We ran GGA-PBEsol on monoclinic Ga6ZnSiN8 (space group Pm, No. 6) and found that its conduction-band effective mass is 0.20 m0.

We ran GGA-PBE on trigonal Hf2As2S (space group P-3m1, No. 164) and found that its second-order elastic constant C11 is 108.3 GPa, its second-order elastic constant C12 is 25.35 GPa, its second-order elastic constant C13 is 1.37 GPa, its second-order elastic constant C33 is 9.47 GPa and its second-order elastic constant C44 is -3.88 GPa.

When cubic zirconium monochloride (ZrCl) (space group F-43m, No. 216) is calculated with LDA, the calculated bandgap energy is 0.00 eV.

When cubic spinel zinc indate (+2% [111] uniaxial strain) is calculated with CHGNet 0.3.0 (machine-learned potential), the mean atomic volume is 13.3 Å3/atom.